Crystal  Space group  System  Method  Configuration coordinate displacement ΔQ for the +1/0 transition [amu^½ Å]  Largest single-atom relaxation between charge states +1 and 0 [Å]
diamond cubic silicon  Fd-3m, No. 227  vacancy–Al defect pair (Vac_Si–Al_Si), spin state with total moment 0 μB for defect charge +1 and 1 μB for defect charge 0  DD-r²SCAN  3.08  0.45